Compound, System, Method, Remark, Shift in the slab cell's dipole moment caused by adsorption (positive end towards vacuum counted as positive) [e Å], "Zero-point correction to the adsorption energy, ΔE_ZPE [eV]", Harmonic adsorption entropy at 250 °C and 1 bar [J/(mol K)]
β-Si3N4(0001) with 6.0 OH/nm² and 6.0 NH/nm², "Mo(C6H6)2 adsorbed, A = 1.50 nm² per cell", r²SCAN+rVV10, the slab has a lower form, 0.63, 0.04, -166